Calculated properties

Task: estimate the PBE0-D3(BJ) result for the gas-phase reaction AsCl2Br → AsCl2 + Br.
Answer: As-L bond length in the reactant (L = leaving ligand, bound through Br) 2.329 Å, total Wiberg-Mayer bond order to the dissociating ligand 0.96, relaxed stretching force constant of the bond being broken 189 N/m, QTAIM charge of the leaving ligand in the reactant -0.36 e and electronic dissociation energy with fragments kept at their geometries in the reactant 269 kJ mol⁻¹